Computed values

cubic MgRuCuSn [No. 216] by rev-vdW-DF2 -> lowest optical phonon at the zone centre (negative if imaginary) 114.2 cm⁻¹
cubic NiAlSn [No. 216] by PET-OMat-S (machine-learned potential) -> lowest optical phonon at the zone centre (negative if imaginary) 191.7 cm⁻¹
tetragonal Zr2AuAs4 [No. 115] by PBEsol -> lowest optical phonon at the zone centre (negative if imaginary) 55.52 cm⁻¹
orthorhombic Zr4RuCu [No. 65], biaxially strained by -0.5% in the (100) plane by r2SCAN -> lowest optical phonon at the zone centre (negative if imaginary) 96.64 cm⁻¹
rhombohedral HfS2 [No. 166], P = 1 GPa by PET-OMat-S+D3(BJ) (machine-learned potential) -> lowest optical phonon at the zone centre (negative if imaginary) 146.5 cm⁻¹
orthorhombic SiS2 [No. 33] by rev-vdW-DF2 -> lowest optical phonon at the zone centre (negative if imaginary) 93.89 cm⁻¹, mean lattice thermal conductivity at 300 K 6.457 W/(m K), mean lattice thermal conductivity at 300 K with a single isotope of each element 6.524 W/(m K)
tetragonal Ga4SnBi2Se [No. 121] by r2SCAN -> lowest optical phonon at the zone centre (negative if imaginary) 44.22 cm⁻¹
cubic Sr3InO [No. 221] by PBEsol -> lowest optical phonon at the zone centre (negative if imaginary) 84.26 cm⁻¹, electron-phonon coupling constant λ 0.504, electrons' mean free path at 300 K 3.416 nm
tetragonal Hf2LiIn [No. 123] by HISS -> lowest optical phonon at the zone centre (negative if imaginary) 90.90 cm⁻¹
rhombohedral Mg2SeTe [No. 166] by WC -> lowest optical phonon at the zone centre (negative if imaginary) 78.26 cm⁻¹
rhombohedral In4AlAs4Sb [No. 160], +2.25% shear deformation between [1-100] and [11-20] by r2SCAN -> lowest optical phonon at the zone centre (negative if imaginary) 32.08 cm⁻¹
hexagonal MnAu5 [No. 189] by r2SCAN -> lowest optical phonon at the zone centre (negative if imaginary) 49.79 cm⁻¹
hexagonal ZrCuSn [No. 186], (0001) in-plane biaxial strain of +1.5%, no out-of-plane cell relaxation by PET-OMAD-S (machine-learned potential) -> lowest optical phonon at the zone centre (negative if imaginary) 98.19 cm⁻¹
tetragonal CsKSe [No. 129] by PBEsol -> lowest optical phonon at the zone centre (negative if imaginary) 39.49 cm⁻¹, mean electronic relative permittivity 3.917, mean lattice thermal conductivity at 300 K 0.639 W/(m K), lattice thermal conductivity across the c axis at 300 K 0.667 W/(m K), lattice thermal conductivity along the c axis at 300 K 0.584 W/(m K), mean lattice thermal conductivity at 300 K with a single isotope of each element 0.642 W/(m K)
orthorhombic Sc2Ga3N5 [No. 44] by r2SCAN -> lowest optical phonon at the zone centre (negative if imaginary) 119.2 cm⁻¹, mean electronic relative permittivity 5.918, long-wavelength refractive index (mean over directions) 2.433
monoclinic Mg2CdN2 [No. 12], constrained to the Mg2ZnN2 lattice by SevenNet-l3i5 (machine-learned potential) -> lowest optical phonon at the zone centre (negative if imaginary) 35.83 cm⁻¹